Formula & Symmetry & System & Method & Remark & Result \\
\hline
orthorhombic CdHg₂STe₂ & Cmc2₁, No. 36 & Zn interstitial defect & r²SCAN+rVV10 & with one Hg atom pushed out of its site, with the framework broken & binding energy of one added Zn atom -0.37 eV \\
cubic CdMg₃Se₄ & P4̄3m, No. 215 & Zn interstitial defect & r²SCAN+rVV10 & - & binding energy of one added Zn atom -2.51 eV; voltage for one added Zn atom -1.25 V; volume that one added Zn atom takes up 16.5 Å³; change of the cell's net moment with one Zn atom added 0.00 μB \\
orthorhombic N₄TaY₃ & Cmmm, No. 65 & Zn interstitial defect & DFT (r2SCAN) & with the framework broken & binding energy of one added Zn atom -5.39 eV \\
wurtzite GaN & P6₃mc, No. 186 & Zn interstitial defect & DFT (r2SCAN) & - & binding energy of one added Zn atom -7.28 eV; voltage for one added Zn atom -3.64 V; volume that one added Zn atom takes up 20.2 Å³; change of the cell's net moment with one Zn atom added 0.00 μB \\
triclinic B₂Pt₁₃ & P1̄, No. 2 & Zn interstitial defect & DFT (r2SCAN) & for that concentration alone, with the framework broken & binding energy of one added Zn atom -0.98 eV \\
SrGd2O4 & Pnma & interstitial Zn & DFT (r2SCAN) & with the framework broken & binding energy of one added Zn atom -4.70 eV \\
orthorhombic BNi₃ & Pnma, No. 62 & Zn interstitial defect & DFT (r2SCAN) & with one B atom pushed out of its site, with the framework broken & binding energy of one added Zn atom -2.31 eV \\
tetragonal Co₃Fe₂ & I4/mmm, No. 139 & Zn interstitial defect & DFT (r2SCAN) & with one Co atom pushed out of its site, with the framework broken & binding energy of one added Zn atom -5.21 eV \\
YTiNi & P4/nmm & interstitial Zn & DFT (r2SCAN) & - & binding energy of one added Zn atom -0.75 eV; voltage for one added Zn atom -0.37 V; volume that one added Zn atom takes up 12.0 Å³; change of the cell's net moment with one Zn atom added 0.00 μB \\
orthorhombic Bi₈Ca₃Pd₄ & Pbam, No. 55 & Zn interstitial defect & r²SCAN+rVV10 & with one Pd atom pushed out of its site, with the framework broken & binding energy of one added Zn atom -0.78 eV \\
Y4ZnSi3 & Pmm2 & interstitial Zn & DFT (r2SCAN) & - & binding energy of one added Zn atom -1.29 eV; voltage for one added Zn atom -0.64 V; volume that one added Zn atom takes up 14.4 Å³; change of the cell's net moment with one Zn atom added -0.31 μB \\
WC-type NbN & P-6m2 & interstitial Zn & DFT (r2SCAN) & - & binding energy of one added Zn atom -8.18 eV; voltage for one added Zn atom -4.09 V; volume that one added Zn atom takes up 15.6 Å³; change of the cell's net moment with one Zn atom added 0.00 μB \\
CGaV₂ MAX phase & - & Zn interstitial defect & DFT (r2SCAN) & - & binding energy of one added Zn atom -2.38 eV; voltage for one added Zn atom -1.19 V; volume that one added Zn atom takes up 13.8 Å³; change of the cell's net moment with one Zn atom added 0.00 μB \\
orthorhombic LaInO3 & Pnma & interstitial Zn & DFT (r2SCAN) & with the framework broken & binding energy of one added Zn atom -4.45 eV \\
tetragonal AlFe₅Si₄ & P4/mmm, No. 123 & Zn interstitial defect & DFT (r2SCAN) & with the framework broken & binding energy of one added Zn atom -6.91 eV \\
SrSiO3 & P-1 & interstitial Zn & DFT (r2SCAN) & - & binding energy of one added Zn atom -2.89 eV; voltage for one added Zn atom -1.44 V; volume that one added Zn atom takes up 20.5 Å³; change of the cell's net moment with one Zn atom added 0.00 μB \\
TiW3 & Fm-3m & interstitial Zn & DFT (r2SCAN) & - & binding energy of one added Zn atom -6.76 eV; voltage for one added Zn atom -3.38 V; volume that one added Zn atom takes up 20.8 Å³; change of the cell's net moment with one Zn atom added 0.00 μB \\
monoclinic Nb₂Te₃ & C2/m, No. 12 & Zn interstitial defect & r²SCAN+rVV10 & - & binding energy of one added Zn atom -0.93 eV; voltage for one added Zn atom -0.47 V; volume that one added Zn atom takes up 43.8 Å³; change of the cell's net moment with one Zn atom added 0.00 μB \\
Zr2AlN & P63/mmc & interstitial Zn & DFT (r2SCAN) & - & binding energy of one added Zn atom 0.31 eV; voltage for one added Zn atom 0.15 V; volume that one added Zn atom takes up 6.8 Å³; change of the cell's net moment with one Zn atom added 0.00 μB \\
MgCd3Te4 & Amm2 & interstitial Zn & r²SCAN+rVV10 & - & binding energy of one added Zn atom -1.79 eV; voltage for one added Zn atom -0.89 V; volume that one added Zn atom takes up 14.9 Å³; change of the cell's net moment with one Zn atom added 0.00 μB \\
rhombohedral AuC₂Hf₄N & R3̄m, No. 166 & Zn interstitial defect & DFT (r2SCAN) & - & binding energy of one added Zn atom -0.55 eV; voltage for one added Zn atom -0.27 V; volume that one added Zn atom takes up 13.2 Å³; change of the cell's net moment with one Zn atom added 0.00 μB \\
orthorhombic CdSeTe₄Zn₄ & Imm2, No. 44 & Zn self-interstitial & r²SCAN+rVV10 & - & binding energy of one added Zn atom -2.25 eV; voltage for one added Zn atom -1.13 V; volume that one added Zn atom takes up 16.5 Å³; change of the cell's net moment with one Zn atom added 0.00 μB \\